Within PBEsol, Zn3STe2 (Imm2) (remark: doubtful) is found to have a hole mass (harmonic mean over directions) of 0.213 m_e.
Sr2NbN3 (C2/c) (+1% biaxial strain in the (001) plane) was studied in r2SCAN, where its hole mass (harmonic mean over directions) equals 2.146 m_e, its energy relative to the unstrained cell equals 1.441 meV/atom and its mean in-plane stress, positive in tension equals 1.444 GPa.
BeAs2 (C2/c) was studied in revTPSS, where its hole mass (harmonic mean over directions) equals 0.176 m_e.
Within LDA, AsSeBr (P3m1) is found to have a hole mass (harmonic mean over directions) of 0.670 m_e and a median energy of the optical transitions of 3.176 eV.
Pb3Cl4Br2 (P-3m1) was studied in LDA (remark: doubtful), where its hole mass (harmonic mean over directions) equals 2.081 m_e.
Within r2SCAN, HgGe2O5 (P-1) (remark: doubtful) is found to have a hole mass (harmonic mean over directions) of 2.940 m_e.
orthorhombic HgO (-2.4% biaxial strain in the (010) plane) was studied in r2SCAN+D3(BJ) (remark: doubtful), where its hole mass (harmonic mean over directions) equals 1.138 m_e.
GeHF3 (P63) (at 8 GPa) was studied in r2SCAN+D3(BJ), where its hole mass (harmonic mean over directions) equals 2.188 m_e.
SnGeSTe (Pm) was studied in PBEsol, where its hole mass (harmonic mean over directions) equals 0.268 m_e.
ZnHgSSe (P3m1) was studied in TASK, where its hole mass (harmonic mean over directions) equals 0.333 m_e.
Within mBJ, B6P5As (Cm) is found to have a hole mass (harmonic mean over directions) of 0.322 m_e.
Within mBEEF, C7H8N4Te (P2_1) (-1% biaxial strain in the (010) plane) (remark: doubtful) is found to have a hole mass (harmonic mean over directions) of 8.371 m_e.